compound  space group  theory  remark  energy of mixing from Sr2TiMnO6 and Ca2TiMnO6 in the P4/mmm structure [meV/atom]
SrCaTiMnO$_6$  Pmmm  LDA+U  doubtful: it includes the strain energy of another functional's geometry  1.839